Task: estimate the HSE06-D3(BJ)//r²SCAN+rVV10 with a ωB97M-V cluster correction result for the etch step (*Ge)SiHCl2 + HF(g) → *GeH + SiHCl2F(g) (HF breaking the last Si-Ge back bond) on (111)-oriented germanium in which every top surface atom carries one H atom (1.25 nm² slab model) (remark: r2SCAN+rVV10 missed its lab check on barriers).
Answer: activation barrier relative to the adsorbed reactants 1.70 eV, transition state energy E<sub>TS</sub> referenced to the free reactants 1.51 eV and reverse activation barrier with respect to the adsorbed final state 2.67 eV

Q: What does r²SCAN with semicore states give for an O atom (bonded to 3 In and 1 Ga at 1.81 to 2.63 Å) in amorphous In-Ga oxide (In:Ga = 2:1) (defect-free, quenched sample 3) (remark: such values missed their lab check; a learned potential made the glass)?
A: The ¹⁷O quadrupole coupling C_Q (eQV_zz/h) is 3.12 MHz.

Q: What does RPBE//rev-vdW-DF2 give for Co(acac)3 adsorbed on Si-terminated CoSi2(111) precovered with 6.1 Co per nm² (1.49 nm² cell, acac: acetylacetonate) (remark: the same calculation in rev-vdW-DF2 missed its lab check on clean surfaces)?
A: The adsorption energy (negative values indicate binding) is 0.98 eV and the weakening of adsorption relative to the clean surface (positive if weaker) is -0.56 eV.

Task: estimate the r²SCAN+rVV10 result for perovskite BaTiO3 with 2 Bi for Ba and 2 Sc for Ti in 8 formula units (one quasi-random cell, stress-free, space group Cm) (remark: not checked against measurements).
Answer: O weight at the valence band maximum (VBM) 0.98, fraction of Ti character at the bottom of the conduction band 0.87, fraction of O character at the bottom of the conduction band 0.06 and fraction of Sc character at the bottom of the conduction band 0.05

Q: What does RPBE ΔSCF on r²SCAN+rVV10 geometries give for a C atom (in C6MoO5; bonded to O and Mo; C-O 1.15 Å, C-Mo 2.05 Å; one of 4 alike) of reacted Mo(CO)6 (split into C6MoO5 (on Si and Ti) and O (on Si and Ti)) on clean (001)-oriented C54 TiSi<sub>2</sub> surface (adsorbed at a surface density of 0.64 × 10¹⁴ per cm²) (remark: its lab check passed, but had no case like this; the thin slab distorts; the surface is metastable, as it has a lower form; other products may be lower)?
A: The binding energy of the C 1s photoemission line (zero at the Fermi level, calibrated using one measured line) is 285.91 eV.

Q: What does G0W0@ωB97X-D3(BJ)//ωB97X-D3(BJ) give for gaseous Ir(O2CH) (name: (formato)iridium) (remark: not checked against measurements; a ground state's spin is unsure)?
A: The binding energy of occupied level 7, counted from the highest, with levels of like energy grouped is 10.2 eV, the binding energy of occupied level 8, counted from the highest, with levels of like energy grouped is 11.5 eV, the binding energy of occupied level 9, counted from the highest, with levels of like energy grouped is 11.9 eV, the binding energy of occupied level 10, counted from the highest, with levels of like energy grouped is 12.4 eV, the binding energy of occupied level 11, counted from the highest, with levels of like energy grouped is 12.7 eV and the binding energy of occupied level 12, counted from the highest, with levels of like energy grouped is 15.4 eV.

Q: What does r²SCAN with a full core hole give for an O atom (neighbours Ga at 1.81 Å (which has 4 O), Zn at 2.11 Å (4 O), In at 2.24 Å (4 O), In at 2.49 Å (5 O); 2.14 Å from the defect) at an O vacancy (charge +2; the missing O was bonded to 2 In and 1 Ga; nearest metals In at 2.2 Å, Ga at 2.3 Å, In at 2.4 Å, In at 3.3 Å and Ga at 3.6 Å) in amorphous InGaZnO4 of low density (5.53 g/cm³) (remark: such values missed their lab check; a learned potential made the glass)?
A: The E<sub>onset</sub>(with defect) − E<sub>onset</sub>(without defect) for the same atom's O K-edge absorption is -0.24 eV and the defect-induced shift of the same atom's O K-edge absorption centroid is -0.19 eV.

Task: estimate the r²SCAN+rVV10 result for the reaction O-H* + Ta(OMe)5 → O-Ta(OMe)4* + MeOH (first ligand exchange) on α-cristobalite SiO2(101) with 4.9 single silanols per nm² (1.63 nm² cell) (remark: this method missed its lab check on barriers).
Answer: energy barrier relative to the adsorbed reactants 0.02 eV, transition state energy E<sub>TS</sub> referenced to the non-interacting reactants -1.46 eV, reverse activation barrier E<sub>a</sub>,r with respect to the adsorbed products 0.50 eV and overall E<sub>a</sub> (max. rise from any state to a later state, incl. desorption) 1.07 eV